Computed values

According to HSE06 hybrid DFT, oxygen-vacancy–fluorine complex near the interface of an amorphous HfO₂ film on amorphous In₃GaZn₂O₈ (0.8 Å into the amorphous HfO2 from interface 1) (remark: one site in one model; the defect moves or rebonds away from this site; a lower structure may be missing; not checked against measurements) has a binding energy (positive if bound) relative to interstitial F 5.7 Å into the amorphous HfO₂, Fermi level at the VBM of amorphous In₃GaZn₂O₈ of -0.90 eV, a F dissociation energy to interstitial F 5.7 Å into a-HfO₂, EF at mid-gap of a-In₃GaZn₂O₈ of 0.30 eV and an E_bind (> 0 if bound) relative to interstitial F 5.7 Å into amorphous HfO₂, EF at CBM (a-In₃GaZn₂O₈) of 0.30 eV.